Computed values

ωB97M-V/SMD//B3LYP-D4 gives the intermediate in the aqueous cleavage of the Al-N bond of Al(OH)2(H2O)-NHAl(OH)2(H2O) (a cluster model of AlN) by H2O2 (keeping its O-O bond) (3 further explicit waters, etchant at 1 mol/L, a path on which the metal first binds the new group; at this point: with the bond whole and a new group other than water on the metal) a bond order (Wiberg) of the Al–N linkage to the departing fragment of 0.45, an IAO atomic charge at the Al centre of 1.48 e and an IAO partial charge of the leaving nitrogen atom of -1.05 e.